orthorhombic Ge₂N₂O in Cmc2₁, (001) biaxial strain, ε = -0.5% by PBE0@PBE => computed E_g^dir 5.220 eV
rhombohedral PbZnS₂ in R-3m, (0001)-plane biaxial strain: -4.5%, cell clamped out of plane by AM05 => average electron effective mass 0.16 m₀
cubic AgWO₃ in Pm-3m by PBE => volume 12.2 Å³ per atom
monoclinic CSi₇ in Pm by PBE => N(E_F) 0.072 states/eV per atom, polycrystalline shear modulus in the Voigt-Reuss-Hill approximation 67.33 GPa, Young's modulus (Voigt–Reuss–Hill average) 164.8 GPa
cubic tetramanganese nitride in P-43m by revPBE (remark: doubtful: it includes the strain energy of another functional's geometry) => formation energy 0.28 eV atom⁻¹ [experimental value: Mn4N (Pm-3m): formation enthalpy = -30.3 kcal/mol (298 K)]
Ga2AlInO6 in R3 by MACE-MPA-0 (machine-learned potential) => second-order elastic constant C44 74.01 GPa, ν_H 0.302, v_L (polycrystal) 6.984 km/s, speed of sound (shear waves, polycrystal) 3.718 km/s, Debye temperature derived from elastic moduli 567.5 K
hexagonal HfCrN₂ in P-6m2 by PET-OMat-S (machine-learned potential) => bulk modulus B 285 GPa
trigonal V₄Co₆BGe₆ in P-31m by PBE => volume 12.8 Å³ per atom
CsCuS2 in Cmcm by r²SCAN => average electron effective mass 0.97 m₀
trigonal Mg₂AsI in P3m1, (10-10) biaxial strain, ε = -0.75% by PET-OMat-S (machine-learned potential) => strain energy 0.847 meV/atom, average of the two in-plane principal stresses (tension taken as positive) -0.666 GPa
TiSiO4 in I-4 by PBE+U => volume 19.4 Å³ per atom
Hg2SeTe in P3m1 by MACE-MPA-0 (machine-learned potential) => formation energy -0.19 eV atom⁻¹
Zr3HfO8 in Amm2, -1% uniaxial strain along [100] by PBE (remark: doubtful) => directionally averaged hole effective mass (harmonic mean) 1.305 m₀
3R-tantalum disulfide by r²SCAN => density of states N(E) averaged over approximately E_F ± 0.2 eV 0.709 states/eV per atom, average v_F 2.829 10⁵ m/s
MgZn4O5 in R3m by TPSS (remark: doubtful: it includes the strain energy of another functional's geometry) => formation energy -1.68 eV atom⁻¹
orthorhombic MnFe₂NiB₂ in Cmm2 by PBEsol => density ρ 7.957 g/cc, average nearest-neighbor distance ⟨d_NN⟩ 2.108 Å, unit-cell edge length a 4.121 Å, b 7.150 Å, cell parameter along the c axis 6.995 Å, mean distance between the nickel site and the 15 closest atoms 2.450 Å